Simulation summary

Q: What does MS1 give for HP1-SiS2 (P21/c) (at 2 GPa)?
A: The calculated minimum direct energy gap is 3.605 eV.